Simulation summary

reaction Rh(acac)(cod)* → Rh(CH3C(O)CHC(CH2)O)(cod)* + H* on Rh(111) precovered with 3.8 NH per nm², 1.57 nm² cell, acac: acetylacetonate, cod: 1,5-cyclooctadiene by RPBE//rev-vdW-DF2 (remark: the barrier may be too high, as the path starts above the reactants' lowest state; the reactant is unbound in this method, so this means little) → forward activation barrier from the adsorbed reactant 0.87 eV
surface reaction CO$_{2}$* → CO* + O* on the Al-terminated γ-TiAl(110) surface by optB88-vdW//rev-vdW-DF2 (remark: the same calculation in rev-vdW-DF2 missed its lab check) → forward activation barrier from the adsorbed reactant 0.05 eV, E$_{TS}$ relative to the gas-phase reactant -1.23 eV
surface reaction CH$_{3}$C(CH$_{3}$)NCCH$_{2}$_ads → CH$_{3}$C(CH$_{3}$)NC_ads + CH$_{2}$_ads at the Ni/Si-terminated (111) surface of NiSi by r2SCAN+rVV10//rev-vdW-DF2 (remark: the same calculation in rev-vdW-DF2 missed its lab check) → forward activation barrier from the adsorbed reactant 0.75 eV
reaction Cu(hfac)2* → Cu(CF3C(O)CC(CF3)O)(hfac)* + H* on Al-terminated θ-CuAl2(001) precovered with 1.1 hfac per nm², 1.83 nm² cell, hfac: hexafluoroacetylacetonate by optB88-vdW//rev-vdW-DF2 (remark: the same calculation in rev-vdW-DF2 missed its lab check on clean surfaces' barriers; the surface itself rearranges; the layer rearranges into a higher form than its reference, and a lower one may exist) → forward activation barrier from the adsorbed reactant 2.59 eV, E$_{TS}$ relative to the gas-phase reactant -3.76 eV, ΔΔE_TS (covered − clean, each vs. gas phase) 0.70 eV
surface step CNH* ⟶ NH* + C* on the silicon-terminated (112) facet of tetragonal MoSi$_{2}$ by optB88-vdW//rev-vdW-DF2 (remark: the same calculation in rev-vdW-DF2 missed its lab check; the barrier may be too low, as DFT didn't follow the whole path) → forward activation barrier from the adsorbed reactant 0.98 eV
the reaction cyclo[CH2CH2CH2CH2CH2]* → cyclo[CH2CH2CH2CH2CH]* + H* on Mo(111) by r2SCAN+rVV10//rev-vdW-DF2 (remark: the same calculation in rev-vdW-DF2 missed its lab check) → forward activation barrier from the adsorbed reactant 0.33 eV, E$_{TS}$ relative to the gas-phase reactant -0.32 eV
SiClOCH$_{3}$(a) → CH$_{3}$O(a) + SiCl(a) at the Si-terminated TaSi$_{2}$(10$\bar{1}$2) surface by optB88-vdW//rev-vdW-DF2 (remark: the same calculation in rev-vdW-DF2 missed its lab check) → forward activation barrier from the adsorbed reactant 0.05 eV
reaction Ru(acac)2(CO)2* → Ru(acac)2(CO)* + CO* on Ru(0001), acac: acetylacetonate by rev-vdW-DF2 (remark: this method missed its lab check) → forward activation barrier from the adsorbed reactant 0.10 eV, E$_{TS}$ relative to the gas-phase reactant -2.78 eV
CH$_{3}$CHCHC* → CH$_{2}$CHCHC* + H* on the Si-terminated C54-TiSi$_{2}$(111) surface by optB88-vdW//rev-vdW-DF2 (remark: the same calculation in rev-vdW-DF2 missed its lab check; the surface itself rearranges) → forward activation barrier from the adsorbed reactant 1.19 eV
the reaction Al(CH3)BrCl* → AlBrCl* + CH3* on Al-terminated Al3Ti(110) by optB88-vdW//rev-vdW-DF2 (remark: the same calculation in rev-vdW-DF2 missed its lab check) → forward activation barrier from the adsorbed reactant 0.35 eV, E$_{TS}$ relative to the gas-phase reactant -1.45 eV
loss of one H atom from adsorbed CH$_{2}$NH to the Co/Si-terminated CoSi(100) surface, leaving CHNH* and H* by optB88-vdW//rev-vdW-DF2 (remark: the same calculation in rev-vdW-DF2 missed its lab check) → forward activation barrier from the adsorbed reactant 0.81 eV, E$_{TS}$ relative to the gas-phase reactant -1.10 eV
the reaction Al(Me-amd)(CH3)* → Al(CH3)* + Me-amd* on Cu(111), Me-amd: N,N'-dimethylacetamidinate by optB88-vdW//rev-vdW-DF2 (remark: the same calculation in rev-vdW-DF2 missed its lab check) → forward activation barrier from the adsorbed reactant 1.15 eV
loss of one B atom from adsorbed BBB to the Al/Rh-terminated RhAl(110) surface, leaving B2* and B* by r2SCAN+rVV10//rev-vdW-DF2 (remark: the same calculation in rev-vdW-DF2 missed its lab check; the barrier may be too low, as DFT didn't follow the whole path) → forward activation barrier from the adsorbed reactant 1.19 eV
the reaction AlH3(N(CH3)3)* → AlH3* + N(CH3)3* on Al/Ni-terminated NiAl(110) precovered with 22.4 Ni per nm², 0.94 nm² cell by optB88-vdW//rev-vdW-DF2 (remark: the same calculation in rev-vdW-DF2 missed its lab check on clean surfaces' barriers; a bond is so stretched that an adsorbate may be little more than its pieces; an adsorbed state may be short-lived; it may split as it lands; the barrier may be far too high, as the path may not begin at the reactant's lowest pose; only an estimate, as no saddle converged) → forward activation barrier from the adsorbed reactant 0.99 eV
SiF* → F* + Si* on the Si-terminated (110) surface of Mo$_{3}$Si by rev-vdW-DF2 (remark: this method missed its lab check) → forward activation barrier from the adsorbed reactant 0.49 eV
loss of one N atom from adsorbed CCN to the Al/Co-terminated CoAl(110) surface, leaving C2* and N* by RPBE//rev-vdW-DF2 → forward activation barrier from the adsorbed reactant 1.89 eV
the reaction Mo(HN(CH3)2)(NH)* → Mo(NH)* + HN(CH3)2* on Mo/N-terminated β-Mo2N(001) by rev-vdW-DF2 (remark: this method missed its lab check) → forward activation barrier from the adsorbed reactant 1.20 eV
the reaction cyclo[C(CH2CH3)CH2CH2CH2CH2]* → cyclo[C(CH2CH3)CH2CH2CH2CH]* + H* on Ir(111) by optB88-vdW//rev-vdW-DF2 (remark: the same calculation in rev-vdW-DF2 missed its lab check) → forward activation barrier from the adsorbed reactant 0.42 eV
AlO_ads → Al_ads + O_ads on the (110) surface of tungsten by RPBE//rev-vdW-DF2 → forward activation barrier from the adsorbed reactant 0.06 eV
reaction Ta((CH3)3CN)(N(CH3)2)3(NH2)* → Ta((CH3)3CN)(N(CH3)2)3(NH)* + H* on N-terminated ε-TaN(10-11) by rev-vdW-DF2 (remark: this method missed its lab check) → forward activation barrier from the adsorbed reactant 0.77 eV
the reaction CH3CO* → CH3* + CO* on Co(0001) by RPBE//rev-vdW-DF2 → forward activation barrier from the adsorbed reactant 0.80 eV
loss of one H atom from adsorbed CH$_{2}$CHC to the N/Ti-terminated TiN(100) surface, leaving CHCHC* and H* by RPBE//rev-vdW-DF2 → forward activation barrier from the adsorbed reactant 1.33 eV
CH$_{3}$CH$_{2}$CH$_{2}$CH* → CH$_{3}$CH$_{2}$CH$_{2}$C* + H* on Si-terminated HfSi(210) (b < c < a) by RPBE//rev-vdW-DF2 → forward activation barrier from the adsorbed reactant 1.15 eV
the reaction Al(N(CH3)2)3Br* → Al(N(CH3)2)3* + Br* on Al-terminated Al3Ta(110) by r2SCAN+rVV10//rev-vdW-DF2 (remark: the same calculation in rev-vdW-DF2 missed its lab check) → forward activation barrier from the adsorbed reactant 0.72 eV